Computed values

With r2SCAN+rVV10, we obtain for F4K2MoO3 (space group Cmc21) a ρ of 3.30 g cm⁻³, a decomposition energy (negative if stable) of 78 meV/atom and a cohesive energy of 4.46 eV per atom. Calculations on Au2S4SiZn (space group P-42c) with r2SCAN+rVV10 yield a bulk modulus B0 of 14 GPa. Calculations on RaIrO3 (space group Pnma) with r²SCAN yield a weighted surface energy of the Wulff shape of 0.69 J/m^2, a fraction of the Wulff shape covered by the predominant {hkl} family of 45 %, a flatness of the Wulff construction of 1.05, a particle elongation (Gibbs–Wulff construction) of 2.17, a sphericity of the Wulff shape of 0.85 and a ΔEf (5 nm particle) of -1.684 eV per atom. With r2SCAN+U, we obtain for MnTiV4O14 (space group R-3) a net magnetic moment μ of 0.0 μB/atom. Calculations on the hafnium zirconium carbide HfZr2C3 (space group C2/m) with r²SCAN yield an enthalpy of formation of -1.0 eV per atom. Calculations on AsCaIMg (space group R-3m) with r2SCAN+rVV10 yield an enthalpy of formation of -1.4 eV per atom. Calculations on an isolated Cu solute atom in hafnium niobium tungsten carbide Hf2NbWC4 (space group P63/mmc) with r²SCAN yield an E_sol(Cu) of 3.08 eV, a Cu solution enthalpy at saturation of 3.08 eV, a relaxation volume of the Cu solute of 9.7 Å³ and a solution enthalpy difference (at saturation minus from the element) of 0.00 eV. Calculations on the (010) facet of thallium gallium chloride Tl2GaCl9 (space group C2221) with HSE06, as a correction to r2SCAN+rVV10 yield an ionization energy (HSE06) of 9.15 eV. With r²SCAN, we obtain for the (110) facet of sodium lithium fluoride NaLiF2 (space group P4/mmm) an ionization potential (IP) of 7.3 eV. Calculations on Cu3HgSe4 (space group P-43m) with r²SCAN yield a net magnetic moment μ of 0.0 μB/atom. With HSE06, we obtain for the magnesium zinc oxide MgZn5O6 (space group P31m) a calculated energy band gap of 2.9 eV. Calculations on the barium palladium arsenide BaPdAs (space group P63/mmc) with r²SCAN yield a net magnetic moment μ of 0.0 μB/atom.